Computed values

| Compound | Case | Method | Remark | Post-relaxation distance from the vacant lattice site to the closest Sc [Å] | Post-relaxation distance from the vacant lattice site to the closest Al [Å] | Relaxed distance from the displaced N to its nearest Mo neighbor [Å] |
|---|---|---|---|---|---|---|
| a shorted capacitor of wurtzite Al0.67Sc0.33N (0001) between Mo(110) electrodes | 8 cation planes thick, ordered alloy with zigzag chains of the rarer cation, bcc Mo strained to fit the film, abrupt single-domain model, polarized from bottom to top, with one N moved from the film's outermost layer into the electrode at the top interface, one per 83 Å², neutral cell | r2SCAN+rVV10 | not checked against measurements | 2.33 | 2.01 | 2.02 |